{"formula": "Ga3AsTe3", "sg": "Cm, #8", "xc": "r2SCAN+rVV10", "Fermi-level DOS projected onto Ga 4s orbitals (per eV per Ga atom)": 0.00, "Fermi-level DOS projected onto Ga 4p orbitals (per eV per Ga atom)": 0.00, "Fermi-level DOS projected onto As 4s orbitals (per eV per As atom)": 0.00, "Fermi-level DOS projected onto As 4p orbitals (per eV per As atom)": 0.002, "Fermi-level DOS projected onto Te 5s orbitals (per eV per Te atom)": 0.00, "Fermi-level DOS projected onto Te 5p orbitals (per eV per Te atom)": 0.012}
{"formula": "Fr2LiIr(CN)6", "sg": "Fm-3m", "xc": "r2SCAN", "hull distance [meV atom⁻¹]": 0.0, "ρ_calc [g/cm^3]": 4.29, "DFT+SOC formation energy [eV per atom]": -0.309}